formula	symmetry	functional	unit-cell edge length a [angstrom]	lattice constant c [angstrom]
La₂YNi	No. 99	r2SCAN meta-GGA	3.512	9.311